Calculated properties

According to PBE0-D3(BJ), the gas-phase reaction Sn(NHtBu)4 → Sn(NHtBu)3 + NHtBu has a r(Sn-N), leaving ligand, reactant geometry of 2.032 angstrom, a total Mayer-Wiberg bond order to the leaving ligand of 0.80, a relaxed force constant of the breaking bond of 253 N/m, a net charge on the dissociating ligand in the undissociated reactant from Bader analysis of -0.54 e and an electronic dissociation energy to frozen fragments of 300 kJ mol⁻¹.

According to PBE0-D3(BJ), the gas-phase reaction SnCl(NH2)3 → SnCl(NH2)2 + NH2 has a r(Sn-N), leaving ligand, reactant geometry of 2.009 angstrom, a total Mayer-Wiberg bond order to the leaving ligand of 0.85, a relaxed force constant of the breaking bond of 279 N/m, a net charge on the dissociating ligand in the undissociated reactant from Bader analysis of -0.50 e and an electronic dissociation energy to frozen fragments of 327 kJ mol⁻¹.